compound & symmetry & method & result \\
\hline
MgNi2Ge2 & I4/mmm & r2SCAN & Im ε_inter at ħω = 3 eV 12; Im ε_inter at ħω = 5 eV 6.9 \\
Ba2 O6 Rh1 Zr1 & Fm-3m & r2SCAN & Curie temperature 242 K; magnetic transition temperature (MFA) 310 K; Curie–Weiss temperature 310 K; magnon band width 220 meV \\
Ag3 Y1 Zn2 & P6_3/mmc & r2SCAN & Im ε_inter at ħω = 0.5 eV 74; Im ε_inter at ħω = 0.75 eV 51; Im ε_inter at ħω = 1 eV 42; Im ε_inter at ħω = 1.25 eV 33; Im ε_inter at ħω = 1.5 eV 20; Im ε_inter at ħω = 2 eV 9.3 \\
Bi1 Rh4 Y1 & F-43m & r2SCAN & average partial charge on yttrium by Bader partitioning 1.72 e; average partial charge on rhodium by Bader partitioning -0.52 e; average partial charge on bismuth by Bader partitioning 0.36 e \\
Hf4C2TeS & P-6m2 & r2SCAN & calculated band gap Eg 0.00 eV \\
CaCuF4 & I4/mcm & r2SCAN & linear pressure coefficient of Eg -1.1 meV/GPa; calculated dE_g/d ln V 0.10 eV; calculated direct band gap deformation potential ∂Eg,dir/∂ln V 0.03 eV; relative change in magnetic moment per unit volumetric strain, (dM/M)/(dV/V) 0.05; bulk modulus under hydrostatic loading 86.8 GPa \\
Rb2 Se1 & Pnma & r2SCAN+rVV10 & dNN(Rb–Se) 3.33 Å \\
Y2Pd5Pt5 & Pmmm & r2SCAN & Im ε_inter at ħω = 0.5 eV 71; Im ε_inter at ħω = 0.75 eV 39; Im ε_inter at ħω = 1 eV 42; Im ε_inter at ħω = 1.25 eV 38; Im ε_inter at ħω = 1.5 eV 33; Im ε_inter at ħω = 2 eV 19 \\